First-principles data

## low-density amorphous InGaZnO4 (5.24 g/cm³), O atom (bonded to 1 In and 3 Zn; 2.69 Å from the defect) at an O vacancy (charge +2; the missing O was bonded to 1 Ga and 2 Zn; nearest metals Zn at 2.1 Å, Zn at 3.1 Å, Zn at 3.3 Å, Zn at 3.4 Å and In at 3.4 Å)
r2SCAN results
remark: such values missed their lab check; a learned potential made the glass; includes a lasting rearrangement of the glass
quadrupole coupling C_Q of ¹⁷O: 3.48 MHz
field-gradient asymmetry η: 0.50